First-principles data

Ba1 Ca1 Mg4 P4 in #164; r²SCAN; net magnetization 0.00 μB/atom
Cs1 Rb1 Te1 in #216; r²SCAN+rVV10; net magnetization 0.00 μB/atom
Li1 Ni1 Si1 Y1 in #216; r²SCAN; net magnetization 0.00 μB/atom
F6 Rb2 Ta1 in #139; r²SCAN+rVV10 (remark: the magnetic order is undecided); net magnetization 0.00 μB/atom
Cr1 H8 Th1 in #38; GGA-PBE; net magnetization 0.01 μB/atom
Pd1 Rb2 S6 in #84; r²SCAN+rVV10; net magnetization 0.00 μB/atom
H1 S1 Sc1 in #187; r²SCAN+rVV10; net magnetization 0.00 μB/atom
Fe4 Mo1 O12 Ra3 in #5; r²SCAN+U; net magnetization 0.00 μB/atom
Al1 Os1 U1 in #63; r²SCAN; net magnetization 0.00 μB/atom
Li2SiP2 in I-42d; r²SCAN; net magnetization 0.00 μB/atom
B2 Co3 W1 in #191; r²SCAN; net magnetization 0.00 μB/atom
Si8 Y3 Zr7 in #189; r²SCAN; net magnetization 0.00 μB/atom
La1 Mo1 N3 in #33; r²SCAN+rVV10; net magnetization 0.00 μB/atom
ferroelectric CsH$_2$PO$_4$; r²SCAN+rVV10; net magnetization 0.00 μB/atom
Mn(OH)F2 in Imm2; r²SCAN+U+rVV10; net magnetization 0.00 μB/atom
Cs2Cu4ClF11 in Pnn2; r²SCAN; net magnetization 0.00 μB/atom